{"formula": "tetragonal ordered In0.5Al0.5F2", "sg": "I4/mcm", "xc": "r2SCAN", "electrons per atom (filled shells, In 5s)": 1.8, "band centre from the valence band top (filled shells, In 5s) [eV]": -1.30, "electrons per atom (filled shells, In 5p)": 0.5, "band centre from the valence band top (filled shells, In 5p) [eV]": -3.88, "electrons per atom (filled shells, Al 3p)": 0.5, "band centre from the valence band top (filled shells, Al 3p) [eV]": -5.92}
{"formula": "C6H12O4S", "sg": "P21", "xc": "r2SCAN+rVV10", "electrons per atom (filled shells, C 2p)": 2.7, "band centre from the valence band top (filled shells, C 2p) [eV]": -5.90, "electrons per atom (filled shells, H 1s)": 0.6, "band centre from the valence band top (filled shells, H 1s) [eV]": -6.10, "electrons per atom (filled shells, O 2p)": 4.7, "band centre from the valence band top (filled shells, O 2p) [eV]": -4.68}